optB88-vdW on rev-vdW-DF2 geometries gives an ordered monolayer of the phosphonic acid C10H6F17O3P (R-PO(OH)2 → RPO3H* + ½ H2, R = 1H,1H,2H,2H-perfluorodecyl) on clean Ag(111) single-crystal surface (Γ = 2.78 molecules nm⁻², 1/cell) (remark: this kind of calculation missed its lab check; such changes were mostly too negative; noisy by about 0.05 eV) a work function change upon coating of 0.95 eV. BEEF-vdW on rev-vdW-DF2 geometries predicts that an ordered monolayer of the thiol C4H10S (R-SH → RS* + H*, R = butyl, H* on a surface anion) on pristine m-WO3(001) (Γ = 3.69 molecules nm⁻², 2/cell) (remark: this kind of calculation missed its lab check; such changes were mostly too negative; protons moved, so the layer isn't quite the equation's product) has a ΔΦ (vacuum level shift, no band bending) of -1.90 eV. BEEF-vdW on rev-vdW-DF2 geometries predicts that an ordered monolayer of the carboxylic acid C9H18O2 (R-COOH → RCOO* + ½ H2, R = octyl) on clean Ta(110) single-crystal surface (Γ = 4.35 molecules nm⁻², 1/cell) (remark: this kind of calculation missed its lab check; such changes were mostly too negative; a carboxylate has bent over, and binds through its carbon too) has a work function change upon coating of -1.52 eV. rev-vdW-DF2 gives an ordered monolayer of the sulfonic acid C18H38O3S (R-SO3H → RSO3* + ½ H2, R = octadecyl) on clean Cu(100) single-crystal surface (Γ = 4.51 molecules nm⁻², 2/cell) (remark: this kind of calculation missed its lab check; such changes were mostly too negative) a work function change upon coating of -1.17 eV. BEEF-vdW on rev-vdW-DF2 geometries predicts that an ordered monolayer of the alkene C8H8 (Ge-H* + R-CH=CH2 → Ge-CH2CH2R*, R = phenyl) on Ge(100)-(2×1), with one H on each dimer atom (3.13 molecules per nm², 2 per cell) (remark: this kind of calculation missed its lab check; such changes were mostly too negative) has a ΔΦ (vacuum level shift, no band bending) of -0.52 eV. r2SCAN+rVV10 on rev-vdW-DF2 geometries gives an ordered monolayer of the thiol C12H23F3S (R-SH → RS* + H*, R = 12,12,12-trifluorododecyl, H* on a surface anion) on pristine m-HfO2(-111) (Γ = 4.58 molecules nm⁻², 2/cell) (remark: this kind of calculation missed its lab check; such changes were mostly too negative; protons moved, so the layer isn't quite the equation's product) a ΔΦ (vacuum level shift, no band bending) of 1.75 eV. rev-vdW-DF2 predicts that an ordered monolayer of the carboxylic acid C12H24O2 (R-COOH → RCOO* + H*, R = undecyl, H* on a surface anion) on adsorbate-free anatase TiO2(101) (Γ = 3.45 molecules nm⁻², 2/cell) (remark: this kind of calculation missed its lab check; such changes were mostly too negative) has a ΔΦ (vacuum level shift, no band bending) of -1.06 eV. rev-vdW-DF2 gives an ordered monolayer of the phosphonic acid C12H24F3O3P (R-PO(OH)2 → RPO3H* + ½ H2, R = 12,12,12-trifluorododecyl) on bare Mo(110) (3.58 molecules per nm², 1 per cell) (remark: this kind of calculation missed its lab check; such changes were mostly too negative) a work function change upon coating of -0.88 eV. rev-vdW-DF2 gives an ordered monolayer of the phosphonic acid C12H27O3P (R-PO(OH)2 → RPO3H* + H*, R = dodecyl, H* on a surface anion) on pristine m-ZrO2(-111) (Γ = 2.25 molecules nm⁻², 1/cell) (remark: this kind of calculation missed its lab check; such changes were mostly too negative; protons moved, so the layer isn't quite the equation's product) a ΔΦ (vacuum level shift, no band bending) of -1.05 eV. BEEF-vdW on rev-vdW-DF2 geometries predicts that an ordered monolayer of the thiol C2H6S (R-SH → RS* + ½ H2, R = ethyl) on clean Au(111) single-crystal surface (Γ = 5.49 molecules nm⁻², 2/cell) (remark: this kind of calculation missed its lab check; without the metal adatoms that real thiolates bind; such changes were mostly too negative; without the herringbone reconstruction) has a work function change upon coating of -1.27 eV. BEEF-vdW on rev-vdW-DF2 geometries predicts that an ordered monolayer of the phosphonic acid C12H24F3O3P (R-PO(OH)2 → RPO3H* + ½ H2, R = 12,12,12-trifluorododecyl) on clean W(110) single-crystal surface (Γ = 4.04 molecules nm⁻², 2/cell) (remark: this kind of calculation missed its lab check; such changes were mostly too negative) has a work function change upon coating of -1.70 eV. optB88-vdW on rev-vdW-DF2 geometries gives an ordered monolayer of the phosphonic acid C12H27O3P (R-PO(OH)2 → RPO3H* + ½ H2, R = dodecyl) on clean Rh(111) single-crystal surface (Γ = 4.6 molecules nm⁻², 2/cell) (remark: this kind of calculation missed its lab check; such changes were mostly too negative; noisy by about 0.05 eV) a work function change upon coating of -1.79 eV.